Simulation summary

We ran transition-state theory on r²SCAN+rVV10 on MoCl5 adsorbed on a full inhibitor layer of ethanol (bound by EtOH + OH* → C2H5O* + H2O; 3.4 per nm²), less one molecule per cell, on a-SiO2 with a surface OH coverage of 4.1 per nm² (cell footprint 1.45 nm², gas pressure set to 10 Pa) (remark: not checked against measurements; one patch of a glass that a learned potential made; the slab has a lower form; with estimated vibrations) and found that its log10(θ) at adsorption-desorption equilibrium for the intact molecule, 400 °C, reactions ignored is -5.9.